Q: What does PET-OMat-S (machine-learned potential) give for Ni<sub>2</sub>Fe<sub>5</sub>Mn in P4/mmm, No. 123?
A: The bulk elastic modulus is 136 GPa.

Task: estimate the MACE-MPA-0 (machine-learned potential) result for NiPt<sub>3</sub>Fe<sub>4</sub> in Pmmm, No. 47.
Answer: bulk elastic modulus 199 GPa

Task: estimate the SevenNet-0 (machine-learned potential) result for Ni<sub>5</sub>HfAs in P4/mmm, No. 123.
Answer: bulk elastic modulus 181 GPa

Task: estimate the HISS result for HgScAu in P-62m.
Answer: bulk elastic modulus 104 GPa

Q: What does DFT-PBEsol give for Zn<sub>2</sub>TlKP<sub>2</sub> in P-3m1, No. 164?
A: The bulk elastic modulus is 45 GPa.

Q: What does PET-OMat-S (machine-learned potential) give for Al<sub>6</sub>Au<sub>6</sub>Ti in Immm, No. 71?
A: The bulk elastic modulus is 109 GPa.

Q: What does PET-OMat-S (machine-learned potential) give for Ni<sub>9</sub>YLa<sub>2</sub> in R-3m, No. 166?
A: The bulk elastic modulus is 118 GPa.

Q: What does PET-OMat-S (machine-learned potential) give for Li<sub>2</sub>Ni<sub>9</sub>Fe in P4/mmm, No. 123?
A: The bulk elastic modulus is 150 GPa.

Task: estimate the DFT-r2SCAN result for CoAl<sub>7</sub>MoNb<sub>2</sub> in Cm, No. 8.
Answer: bulk elastic modulus 148 GPa

Q: What does DFT-PBEsol give for Al<sub>2</sub>NiRu in P4/mmm, No. 123?
A: The bulk elastic modulus is 192 GPa.

Task: estimate the MACE-MPA-0 (machine-learned potential) result for Ir<sub>2</sub>Sc<sub>4</sub>Cd in R-3m, No. 166.
Answer: bulk elastic modulus 101 GPa

Q: What does DFT-r2SCAN give for Au<sub>4</sub>Sc<sub>3</sub> in I4/mmm, No. 139 (at the lattice parameters of Sc<sub>3</sub>Cu<sub>4</sub>) (remark: doubtful: the result may have an error that comes from the set-up or the analysis)?
A: The bulk elastic modulus is 165 GPa.

Task: estimate the DFT-r2SCAN result for BaCuGa2 in Cmcm.
Answer: bulk elastic modulus 52 GPa

Task: estimate the MACE-MPA-0 (machine-learned potential) result for Hf3Cr2C2N3 in R3m.
Answer: bulk elastic modulus 236 GPa

Q: What does DFT-r2SCAN give for AlIn<sub>3</sub>GaN<sub>5</sub> in R3m, No. 160?
A: The bulk elastic modulus is 158 GPa.

Task: estimate the DFT-r2SCAN result for CuYS<sub>2</sub> in C2/m, No. 12.
Answer: bulk elastic modulus 70 GPa

Q: What does DFT-PBEsol give for MgSrSSe in R3m, No. 160?
A: The bulk elastic modulus is 58 GPa.

Task: estimate the DFT-PBEsol result for Ga<sub>2</sub>Cu<sub>3</sub>Pd<sub>3</sub> in Pmmm, No. 47.
Answer: bulk elastic modulus 173 GPa

Q: What does MACE-MPA-0 (machine-learned potential) give for Al<sub>4</sub>Ga<sub>2</sub>Sb<sub>3</sub>As<sub>3</sub> in Cm, No. 8?
A: The bulk elastic modulus is 56 GPa.

Q: What does DFT-r2SCAN give for Hf<sub>4</sub>Si<sub>2</sub>CP in P-3m1, No. 164?
A: The bulk elastic modulus is 152 GPa.

Task: estimate the DFT (LDA) result for PdS (palladium sulfide) in P6<sub>3</sub>/mmc, No. 194.
Answer: bulk elastic modulus 162 GPa

Task: estimate the SevenNet-l3i5 (machine-learned potential) result for Cu2ZnGeTe4 in Ama2.
Answer: bulk elastic modulus 44 GPa

Task: estimate the DFT-r2SCAN result for ZnCuPt<sub>2</sub> in I4/mmm, No. 139.
Answer: bulk elastic modulus 200 GPa

Task: estimate the PET-OMat-S+D3(BJ) (machine-learned potential) result for SiSe<sub>2</sub> (silicon diselenide) in P-3m1, No. 164.
Answer: bulk elastic modulus 52 GPa